Calculated properties

LAK predicts that W3Pd [Pm-3n] has a cell volume per atom of 15.9 A^3/atom.
r²SCAN gives a neutral native calcium interstitial in Rb2CaCdF6 [Fm-3m] (40 atoms per supercell) a maximum host-atom displacement of 0.665 Å.
r2SCAN+D3(BJ)-ATM predicts that Ag substituting for Zn in ZnMoO4 [P2/c] (1 in 4) has a net spin magnetic moment per cell of 1 μB and a highest spin magnetic moment among all atomic sites of 0.469 μB.
r²SCAN predicts that Mg2MnSe3(100) surface [Imm2] (8.4 Å thick) (remark: not the ground state) has a surface formation energy of 0.52 J/m^2.
BEEF-vdW gives a neutral Nb vacancy (site 2 of 2) in TaNb4VN6 [R3] (48-atom cell, from the pure elements) (remark: doubtful: it includes the strain energy of another functional's geometry) a defect formation energy of 2.03 eV.
LDA predicts that a sheet of InGa5Te4S2 [Cm] (2-layer) (remark: doubtful) has an electron affinity of 4.35 eV.
HSE gives MgRu2Sn2(100) surface [P4/mbm] (11.2 Å thick) an average DOS within approximately ±0.2 eV of the Fermi level of 0.402 states/eV per atom.
optB88-vdW predicts that InGaSe2 [P4/mmm] (remark: doubtful) has a ΔE_mix vs. Fm-3m InSe and Fm-3m GaSe of 10.05 meV per atom.